With ωB97X-D3(BJ), we obtain for gaseous LaCl3(thf)⁻ (doublet, anion of: trichloro(tetrahydrofuran)lanthanum) a Hirshfeld spin population on the tetrahydrofuran ligand of 0.08.